At the r²SCAN level, BaPoTeO6 in P-6c2 shows a theoretical density of 6.09 g/cm^3 and a cohesive energy per atom of 4.25 eV per atom.
At the r²SCAN level, B$_3$HO$_4$ in I2$_1$2$_1$2$_1$ shows a heat of formation of -2.07 eV per atom.
According to r2SCAN+rVV10, Cl$_4$LiMo in P2/m has a theoretical direct gap E$_g$^dir of 2.26 eV.
At the HSE06 level, BaO$_3$Tc in Pm$\bar{3}$m shows a theoretical band gap of 2.79 eV.
At the r2SCANh level, PbThO3 in P4/nmm shows a theoretical direct gap E$_g$^dir of 3.52 eV, a theoretical density of 9.39 g/cm^3 and a formation energy with respect to competing phases of 22 meV per atom.
At the r2SCAN+U level, MnHPO4 in Cm shows a theoretical density of 2.95 g/cm^3 and a formation energy with respect to competing phases of 30 meV per atom.
At the r²SCAN level, AlCeNi$_4$ in Cmmm shows a net magnetization of 0.06 Bohr magnetons per atom.
At the HSE06+D3 level, CdCl$_3$Na in R$\bar{3}$m shows a heat of formation of -1.54 eV per atom.
At the r²SCAN level, AgBa2ScO4 in P4/mmm shows a heat of formation of -2.71 eV per atom.
At the r²SCAN level, MnPtY in P$\bar{6}$2m shows a heat of formation of -0.90 eV per atom.
According to r²SCAN, ClLi$_4$P$_3$Sc$_2$ in P$\bar{3}$m1 has a heat of formation of -1.29 eV per atom.
At the GGA-PBE level, Nd3Mg13 in R3m (remark: 4f moments left out) shows a net magnetization of 0.00 Bohr magnetons per atom.